[rev-vdW-DF2] NiTaF6 (C2/m) (remark: doubtful): me* = 2.82 mₑ
[N12] AgAl2S4 (P-42m): electronic density of states near the Fermi level (within about 0.2 eV) = 0.621 states/eV per atom
[r2SCAN+D3(BJ)] C₆H₄Br₂O₂S (Pc): cell parameter a = 3.964 angstrom, b = 11.16 angstrom, lattice parameter c = 9.711 angstrom, mass density = 2.456 g/cm3, mean distance to the closest neighbouring atom = 1.342 angstrom, lattice parameter β (conventional cell) = 109.2 °
[MACE-MPA-0 (machine-learned potential)] Ca1 La2 O6 Ti1 (R3̄): average volume per atom = 13.9 A^3/atom
[vdW-DF-cx] Mg1 O4 Sn2 Zn1 (Imm2): formation energy per atom = -1.54 eV/atom
[HSE06 hybrid DFT] 8H-SiC (P6₃mc): photon energy at which the absorption coefficient reaches 10 μm⁻¹ = 5.692 eV, reflectivity R(λ = 589 nm) = 18.43 %, index of refraction at 589 nm = 2.504, k (589 nm) = 0.000, index of refraction at 193 nm = 3.580, k (193 nm) = 0.490; vs experimental value: SiC (phase not stated): refractive index 2.65 (visible)
[OFR2] Ca1 In8 Y3 (R3m): calculated bandgap = 0.00 eV
[DFT (PBEsol)] Ir1 La8 Ru1 Zn6 (Cmmm): calculated bandgap = 0.00 eV
[DFT (PBEsol)] Fe2 Si1 (P3̄m1), -0.8% uniaxial strain parallel to [0001]: average volume per atom = 10.4 A^3/atom
[RPA@r2SCAN] Au1 In2 Pd1 (P3̄m1): formation energy per atom = -0.38 eV/atom
[DFT (PBEsol)] Ba2 Ni3 O5 (Immm), with the lattice vectors of Ba₂Cu₃O₅ (remark: doubtful: two programs disagree under PBEsol): net magnetic moment μ = 0.20 μ_B/atom
[PET-OMAD-S (machine-learned potential)] Hf3ZrP4 (P3m1): Voigt–Reuss–Hill shear modulus = 75.55 GPa, Young's modulus (Voigt–Reuss–Hill average) = 193.3 GPa, stiffness matrix element C11 = 201.6 GPa, stiffness matrix element C12 = 102.6 GPa, stiffness matrix element C13 = 118.9 GPa, stiffness matrix element C33 = 239.8 GPa
[DFT (PBEsol)] Bi4 S1 Se1 Te4 (P2/m): calculated smallest valence-to-conduction band gap at the same k-point = 0.209 eV
[DFT (PBEsol)] Ce3 N1 Zn1 (P4/mmm): mass density = 8.187 g/cm3, mean distance to the closest neighbouring atom = 2.477 angstrom, cell parameter a = 3.608 angstrom, lattice parameter c = 7.788 angstrom, avg. 1NN shell distance (Ce site) = 2.457 angstrom
[DFT (PBEsol)] Mn2CoPt2Pd3 (Amm2), at 5 GPa: electronic density of states near the Fermi level (within about 0.2 eV) = 1.104 states/eV per atom, spin polarization around the Fermi energy = 4.58 %, highest spin magnetic moment among all atomic sites = 3.540 μB
[DFT (PBEsol)] Al1 Bi2 I1 S4 (C2/m), +2% equibiaxial strain in (001), other strain components zero: photon energy at which the absorption coefficient reaches 10 μm⁻¹ = 2.232 eV, reflectivity R(λ = 589 nm) = 37.94 %, index of refraction at 589 nm = 4.187, k (589 nm) = 0.289, index of refraction at 193 nm = 1.554, k (193 nm) = 1.337
[Stillinger-Weber (force field)] CdZn6Se7 (R3m), +1.5% biaxial strain in the (0001) plane: average volume per atom = 23.9 A^3/atom
[MS-PBEl] Ba2 Mo1 O6 Sc1 (Fm3̄m): electronic density of states near the Fermi level (within about 0.2 eV) = 0.340 states/eV per atom
[WC] In2 O1 (Fd3̄m): calculated smallest valence-to-conduction band gap at the same k-point = 0.533 eV
[DFT (PBEsol)] Cd3 S2 Te2 Zn1 (Pmm2): minimum optical phonon frequency ω_min at the Γ point (imaginary modes negative) = 27.45 cm^-1
[GW (G0W0@r2SCAN)] Al5 In2 N8 Sc1 (Cm): calculated smallest valence-to-conduction band gap at the same k-point = 3.401 eV
[SOGGA11] Ca1 Ge1 Mg1 (P6̄2m): minimum optical phonon frequency ω_min at the Γ point (imaginary modes negative) = 76.46 cm^-1, photon energy at which the absorption coefficient reaches 10 μm⁻¹ = 1.502 eV, reflectivity R(λ = 589 nm) = 57.36 %, index of refraction at 589 nm = 4.516, k (589 nm) = 3.456, index of refraction at 193 nm = 0.843
[r2SCAN meta-GGA] Hf1 O6 Pt1 Sr2 (Fm3̄m), pressure: 10 GPa (remark: doubtful): me* = 0.43 mₑ
[PBEsol+D3(BJ)] Cd3 Pb1 S3 Se1 (R3m), pressure: 2 GPa: calculated bandgap = 1.14 eV